First-principles data

Crystal; Functional; Remark; Reaction energy of formation from gaseous CH₄ and gaseous H₂ [eV]
CH2CHCH2 adsorbed on Mo(321); RPBE//rev-vdW-DF2; the same calculation in rev-vdW-DF2 missed its lab check; 2.05